* GaTe (R-3m): GAM calculated VBM–CBM gap 0.4 eV; vs experiment: GaTe (layered, C2/m): band gap = 1.8 eV (0 K)
* ZrCuGe(001) surface (Pnma), film 14.6 angstroms in thickness: DFT-HSE06 calculated VBM–CBM gap 0.0 eV
* CoPt(001) surface (P4/nmm), film 14.4 angstroms in thickness: PBEsol+DMFT calculated VBM–CBM gap 0.0 eV; vs experiment: bulk CoPt (P4/mmm): band gap = 0 eV (metallic, no gap)
* matlockite-type BaFI (P4/nmm): HSE06@PBE calculated VBM–CBM gap 4.8 eV